D023 zirconium trialuminide (100) surface (space group No. 139), 8.0 Å film | PET-OMAD-S (machine-learned potential) | surface energy: 1.7 J/m²
magnesium (101̄1) surface (space group No. 166), 11.0 Å film | LDA (VWN) (remark: doubtful: it includes the strain energy of another functional's geometry) | surface energy: 0.7 J/m² [measured: Mg (P63/mmc): mean surface energy = 0.79 J/m²]
ScGaAlN3 (space group P3m1), (11-20) surface, 7.6 Å film | DFT-PBE | surface energy: 2.3 J/m²
BaAg2SnSe4 (space group I222), (010) surface, 11.6 Å film | DFT-PBEsol (remark: doubtful: it includes the strain energy of another functional's geometry) | surface energy: 0.3 J/m²
GeSiN₂O (100) surface (space group No. 4), 14.5 Å film | revPBE (remark: doubtful: it includes the strain energy of another functional's geometry) | surface energy: 1.6 J/m²
CoPd intermetallic (space group No. 187), (112̄0)-oriented surface, 8.0 Å film | PET-OMat-S (machine-learned potential) | surface energy: 1.7 J/m²
platinum dibismuthide (100) surface (space group No. 139), 6.8 Å film | MACE-MPA-0 (machine-learned potential) | surface energy: 0.5 J/m²
GeAlAsSe (110) surface (space group No. 123), 8.2 Å film | optB88-vdW (remark: doubtful: it includes the strain energy of another functional's geometry) | surface energy: 0.4 J/m²
t-zirconia (100) surface, 5.4 Å film | DFT-PBE (remark: doubtful: it includes the strain energy of another functional's geometry) | surface energy: 1.6 J/m² [measured: ZrO2 (tetragonal, P42/nmc): mean surface energy = 0.9 J/m² (nanostructure, surface enthalpy, nanocrystalline samples, area from XRD crystallite size, oxide melt solution calorimetry)]
thallium bismuth telluride (101̄0) surface (space group No. 166), 6.6 Å film | RPBE (remark: doubtful: it includes the strain energy of another functional's geometry) | surface energy: 0.3 J/m²
MoAs (space group P63/mmc), (11-20) surface, 5.0 Å film | DFT-PBEsol | surface energy: 1.8 J/m²
LaIrSi₃ (lanthanum iridium silicide) (space group No. 107), (100)-oriented surface, 6.4 Å film | DFT-PBE (remark: doubtful: it includes the strain energy of another functional's geometry) | surface energy: 1.2 J/m²
delafossite CuLaO₂ (112̄0) surface (space group No. 166), 5.8 Å film | PET-OMat-S (machine-learned potential) | surface energy: 0.8 J/m²
Ga₂In₂PAs₃ (010) surface (space group No. 8), 10.3 Å film | PET-MAD-S 1.6 (machine-learned potential) | surface energy: 0.6 J/m²
MnNiAlSi (space group F-43m), (110) surface, 8.0 Å film | MACE-MPA-0 (machine-learned potential) | surface energy: 1.3 J/m²
AlIn₄P₃Sb₂ (010) surface (space group No. 160), 4.3 Å film | DFT-PBE (remark: doubtful: it includes the strain energy of another functional's geometry) | surface energy: 0.4 J/m²